Computed values

compound  system  theory  remark  isotropic ¹³C hyperfine coupling constant [MHz]  anisotropic ¹³C HFC A_aniso (A∥ = A_iso + 2A_aniso) [MHz]  ∫(ρ↑ − ρ↓) dV over the atom's Voronoi cell [electrons]
3C-silicon carbide  P-H pair (P_Si–H_i), 3C polytype, charge +1, spin 1/2, about C3v symmetry, nucleus: C with 4 Si at 1.87 to 1.90 Å, 3.56 Å from the atom with the most spin, mean of 3 alike  PBEsol on HSE06 geometries  this charge is never the stable one  11.5  0.18  0.002